- Al3NiTi2 in No. 156: DFT (PBEsol) average DOS within approximately ±0.2 eV of the Fermi level 0.759 states/eV per atom
- manganese disilicide in No. 123: HSE06 hybrid DFT average DOS within approximately ±0.2 eV of the Fermi level 0.128 states/eV per atom, spin polarisation in the vicinity of the Fermi level -66.54 %, shear modulus (VRH average) 89.30 GPa, E_Hill 231.5 GPa, elastic tensor component C11 271.2 GPa, elastic tensor component C12 176.4 GPa
- InRh2Li in No. 225: r2SCAN+SOC average DOS within approximately ±0.2 eV of the Fermi level 0.670 states/eV per atom, average Fermi velocity 5.388 10⁵ m/s
- Cu4Pd in No. 87: MS-B86bl average DOS within approximately ±0.2 eV of the Fermi level 0.325 states/eV per atom
- InNi2Y in No. 166: HSE06 hybrid DFT average DOS within approximately ±0.2 eV of the Fermi level 0.473 states/eV per atom, average Fermi velocity 6.221 10⁵ m/s, shear modulus (VRH average) 38.64 GPa, E_Hill 99.89 GPa, elastic tensor component C11 174.2 GPa, elastic tensor component C12 86.28 GPa
- BSb in R-3m: OFR2 average DOS within approximately ±0.2 eV of the Fermi level 0.047 states/eV per atom
- YGe3 in No. 63, (010) biaxial strain, ε = +1.6%: AM05 average DOS within approximately ±0.2 eV of the Fermi level 0.335 states/eV per atom
- Ag2Lu in No. 139: DFT (PBEsol) average DOS within approximately ±0.2 eV of the Fermi level 0.340 states/eV per atom, average Fermi velocity 6.657 10⁵ m/s, ħω_p (directional average) 4.964 eV, ħω_p,ab 5.141 eV, ω_p ∥ c 4.590 eV, mean ρ_0 × λ over crystal directions 15.75 10⁻¹⁶ Ω m²
- CuNiIrBa in No. 160, (0001) biaxial strain, ε = +1.6%: BLYP average DOS within approximately ±0.2 eV of the Fermi level 0.835 states/eV per atom, average Fermi velocity 2.089 10⁵ m/s, strain energy 7.871 meV/atom, half-trace of the in-plane stress tensor (compression negative) 3.451 GPa
- Ni2WCu in P4/mmm: DFT-LDA average DOS within approximately ±0.2 eV of the Fermi level 0.532 states/eV per atom, average Fermi velocity 4.328 10⁵ m/s
- Zn2AuLaGe in No. 107: HISS average DOS within approximately ±0.2 eV of the Fermi level 0.339 states/eV per atom
- ordered Si2.5Ge1.5C in No. 160, P = 4 GPa: optB86b-vdW average DOS within approximately ±0.2 eV of the Fermi level 0.166 states/eV per atom
- TiZrC in No. 12: vdW-DF3-opt1 average DOS within approximately ±0.2 eV of the Fermi level 0.612 states/eV per atom
- L10 IrTa, uniaxially strained by +1.5% along [100]: DFT-LDA average DOS within approximately ±0.2 eV of the Fermi level 0.715 states/eV per atom, average Fermi velocity 6.517 10⁵ m/s, strain energy 4.053 meV/atom, axial stress under uniaxial loading (tensile positive) 5.454 GPa
- AgW2Ta2 in No. 139: r2SCAN meta-GGA average DOS within approximately ±0.2 eV of the Fermi level 0.782 states/eV per atom, ħω_p (directional average) 3.767 eV, ħω_p,ab 4.200 eV, ω_p ∥ c 2.703 eV, mean ρ_0 × λ over crystal directions 12.76 10⁻¹⁶ Ω m², basal-plane resistivity scaling figure of merit (ρ_0λ) 10.48 10⁻¹⁶ Ω m²
- Bi2HgInAs2 in No. 6: HSE12 average DOS within approximately ±0.2 eV of the Fermi level 0.352 states/eV per atom